First-principles data

According to rMS-RPBEl, N-site O (O_N) (next to 3 V and 3 W) in CrV₂WN₄ (No. 187) (1 in 16) has a density of states within about 0.4 eV of the Fermi level of 0.566 states/eV per atom. According to r2SCAN+D3(BJ), Cd₂Zn₃Se₂Te₃ (No. 8) has a computed band gap of 1.3 eV. According to HSE06, Pt-site Cu (Cu_Pt) (next to 3 Al and 5 Ru) in Ru₃Pt₄NiAl₄ (No. 8) (1 in 12) (remark: doubtful: it includes the strain energy of another functional's geometry) has a substitution energy of 1.3 eV. At the PBEsol level, AgAuIn₄ (No. 97) shows a volume of 22 Å³/atom. According to PBEsol, AgAu₃Sb₄Te₄ (No. 8) has a mean distance from Ag to its 7 nearest neighbours of 2.893 Å and a mean distance from Au to its 7 nearest neighbours of 2.888 Å. According to r2SCAN, YSc3Al4N8 (Cm) has a computed widest gap near the Fermi level of 1.341 eV and a computed gap between filled and empty levels of 1.341 eV. According to HSE06, Mg₄Ag₂Cu (No. 166) has a density of states within about 0.4 eV of the Fermi level of 0.286 states/eV per atom. At the rVV10 level, the neutral Te vacancy (V_Te) (site 2 of 4) in InSbSTe₂ (No. 1) (30-atom cell, from the pure elements) shows a formation energy of 0.7 eV. According to TASK, the Ti₂VSi₃ (010) surface (No. 38) (3.7 Å film) has a computed band gap of 0.0 eV. At the LDA level, Sc₄BiS₂ (No. 11) shows a density of states within about 0.4 eV of the Fermi level of 0.626 states/eV per atom. At the HSE06 level, a (110)-oriented slab of Zr₂FeIn (about 9 Å thick (on the ordered crystal's own axes), with Ga for the outermost In) shows a density of states within about 0.2 eV of the Fermi level of 0.389 states/eV per atom. According to r2SCAN, the CoNi₂Cu (112̄0) surface (No. 166) (3.7 Å film) has a magnetic moment of 0.9 μB/atom. According to HSE06, the (11-20) surface of RbLi2YCl6 (R-3) (9.7 Å film) has a mean distance to the nearest neighbour of 2.489 Å, a distance between the film's outermost nuclei of 9.248 Å and a shortest distance between two atoms of 2.256 Å. According to HSE06, As-site Sn (Sn_As) (site 4 of 4) in In₂GaPAs₂ (No. 6) (1 in 8) (remark: doubtful: it includes the strain energy of another functional's geometry) has a substitution energy of 1.9 eV. According to r2SCAN, Au₂SnSb (No. 160) has a computed band gap of 0.0 eV. According to PBEsol, MnFePt₆Ni (No. 42) has a mean distance from Fe to its 12 nearest neighbours of 2.659 Å.